LAK on r²SCAN geometries run on amorphous InGaZnO4 generated with a cooling rate of 270 K/ps, O atom (bonded to 2 In and 2 Zn at 1.94 to 2.18 Å), undefected host, quenched structure no. 6 (remark: such values missed their lab check; a learned potential made the glass) finished: quadrupole coupling C_Q of ¹⁷O = 2.41 MHz
DD-RSH-CAM run on tetragonal PbTiO3 in P4mm, interstitial Si atom (Si_i) (remark: this charge state isn't settled) finished: distance from the Si atom to its nearest neighbour, O (charge +4) = 1.67 Å, distance from the Si atom to its nearest neighbour, O (charge +3) = 1.70 Å, distance from the Si atom to its nearest neighbour, O (charge +1) = 1.61 Å